Calculations on Cd2MgSTe2 (P3m1) with MS-PBEl yield a formation energy of -0.62 eV atom⁻¹. Calculations on Sr3CaO4 (Pm-3m) (-1% uniaxial strain along [001]) with PET-OMat-S (machine-learned potential) yield an average volume per atom of 16.7 Å³ per atom. With r2SCAN+rVV10, we obtain for CaPb<sub>2</sub>Br<sub>6</sub> (C2/m, #12) a nearest-neighbor distance averaged over Br atoms of 2.915 Å. With r2SCAN+D3(BJ), we obtain for Mo<sub>2</sub>W<sub>3</sub>C<sub>5</sub> (Amm2, #38) (lattice parameters set to Ta<sub>2</sub>W<sub>3</sub>C<sub>5</sub> values) an electronic DOS in a window of about ±0.2 eV centered on the Fermi energy of 0.171 states/eV per atom. Calculations on RuRh (Pmma) with r2SCAN+rVV10 yield an average volume per atom of 13.5 Å³ per atom. Calculations on NaInZrF6 (P312) with DFT (r2SCAN) yield an electron band mass of 0.93 m₀. With PET-OMat-S (machine-learned potential), we obtain for K3AgBr3I (Cm) (remark: without LO-TO splitting) an ω<sub>max</sub>(Γ) of 145 cm^-1. Calculations on HfZr<sub>2</sub>Ru<sub>3</sub> (P4/mmm, #123) (uniaxial strain ε = -3% along [001]) with MACE-MPA-0 (machine-learned potential) yield a minimum optical phonon frequency ω<sub>min</sub> at the Γ point (imaginary modes negative) of 72.08 cm^-1.